Calculated properties

the reaction HCOOH* → COOH* + H* on Ru(0001) precovered with 2.5 acac per nm², 1.59 nm² cell, acac: acetylacetonate
functional: r2SCAN+rVV10//rev-vdW-DF2
remark: the same calculation in rev-vdW-DF2 missed its lab check on clean surfaces' barriers; any barrier to entering the layer is left out; the saddle is mainly another motion than the bond's breaking
apparent activation energy relative to the gas-phase reactant: -0.69 eV

reaction Rh(CH2CHCHCH2)(Cp)* → Rh(CH2CHCCH2)(Cp)* + H* on Rh(111) precovered with 12.7 H per nm², simulation cell of 1.57 nm² in the surface plane
functional: RPBE//rev-vdW-DF2
remark: the barrier may be too high, as the path starts above the reactants' lowest state
apparent activation energy relative to the gas-phase reactant: 2.13 eV